formula	case	theory	length of the new Ge-H bond in the product [Å]
(111)-oriented germanium in which every top surface atom carries one H atom	etch step (*Ge)SiH3 + HF(g) → *GeH + SiH3F(g) (HF breaking the last Si-Ge back bond), cell area 1.25 nm²	r2SCAN+rVV10	1.54